DFT results

When a Ba-for-Hf substitution adjacent to an interstitial F atom in baddeleyite-type hafnium(IV) oxide (charge 0, spin 1/2, about C1 symmetry, nucleus: Hf with 7 O at 2.05 to 2.19 Å, 2.08 Å from the atom with the most spin) is calculated with PBEsol on HSE06 geometries (remark: a lower, rearranged state exists), the Voronoi spin population of the atom is -0.012 electrons.
When a Mg-for-Ga substitution adjacent to a Zn-for-Ga substitution in gallium monophosphide (charge -1, spin 1/2, about Cs symmetry, nucleus: P with 3 Ga at 2.34 to 2.36 Å and 1 Zn at 2.40 Å, 3.68 Å from the atom with the most spin) is calculated with PBEsol on HSE06 geometries (remark: probably depends on the cell's size), the Voronoi spin population of the atom is 0.097 electrons.
When a Mg-for-Si substitution adjacent to a Ti-for-Si substitution in 4H-carborundum in P6_3mc, No. 186 (4H polytype, charge -1, spin 1/2, on the quasi-cubic site of Si and the quasi-cubic site of Si, about C1 symmetry, nucleus: C with 4 Si at 1.88 to 1.90 Å, 2.86 Å from the atom with the most spin) is calculated with r2SCAN on HSE06 geometries, the Voronoi spin population of the atom is 0.064 electrons.
We ran PBEsol on HSE06 geometries on a substitutional Al dopant adjacent to a substitutional Te dopant in elemental silicon (charge 0, spin 1/2, about C3v symmetry, nucleus: Si with 4 Si at 2.35 to 2.36 Å, 5.77 Å from the atom with the most spin, mean of 3 alike) (remark: the cell is far too small for this state) and found that its Voronoi spin population of the atom is 0.004 electrons.
When Sc on Hf's site next to interstitial H in HfZrO4 in Pc (polar orthorhombic phase, Hf and Zr in alternate (001) planes, charge -1, spin 1/2, about C1 symmetry, nucleus: Hf with 7 O at 2.04 to 2.28 Å and 1 H at 2.42 Å, 3.36 Å from the atom with the most spin) is calculated with r2SCAN on HSE06 geometries (remark: this charge is never the stable one), the Voronoi spin population of the atom is 0.041 electrons.
We ran r2SCAN on HSE06 geometries on a Mn-for-Zr substitution in monoclinic zirconium(IV) oxide (charge 0, spin 3/2, about C1 symmetry, nucleus: Mn with 6 O at 1.84 to 2.16 Å, part of the defect and with the most spin) and found that its Voronoi spin population of the atom is 2.927 electrons.
When a F-for-O substitution adjacent to a P-for-Si substitution in hafnium(IV) silicate in I4_1/amd, No. 141 (charge -1, spin 1/2, about C1 symmetry, nucleus: Si with 4 O at 1.66 to 1.74 Å and 1 P at 2.45 Å, 2.45 Å from the atom with the most spin) is calculated with HSE (remark: this charge is never the stable one), the Voronoi spin population of the atom is 0.034 electrons, the l = 0 projected spin population in the atom's PAW sphere is 0.004 electrons, the site-projected net spin of p character (PAW sphere) is 0.010 electrons and the atomic d spin population ρd (PAW sphere) is 0.005 electrons.